| Compound | Space group | System | Functional | mid-gap defect formation energy in the most favourable chemical-potential limit [eV] | ΔE$_f$ of the interstitial (E$_F$ at mid-gap, μ of the pure element) [eV] |
|---|---|---|---|---|---|
| hexagonal magnesium titanium oxide Mg$_2$Ti$_3$O$_8$ | #186 | Se at an interstitial site | the study of a defect (r2SCAN, against HSE06's band edges) | 1.11 | 1.11 |